{"formula": "bare (001) surface of monoclinic HfO2", "case": "surface Hf atom (bonded to 4 O, and to N of the adsorbate; 0.8 Å below the adsorbate-free surface's top heavy atom) beside intact adsorbed HfCp(NMe2)3, coverage 0.95 × 10¹⁴ cm⁻²", "xc": "r2SCAN ΔSCF on r2SCAN+rVV10 geometries", "remark": "its lab check passed, but had no case like this; the surface is metastable, as it has a lower form; partly dissociated, with a bond stretched by over 18%; a bond of the surface opens; less sure, as electrons probably drifted into a level that the hole pulls down; less sure for a transition metal in a compound", "Hf 4f7/2 BE shift from the substrate signal [eV]": -0.14, "Hf 4f7/2 final-state shift vs. the substrate line [eV]": 0.04}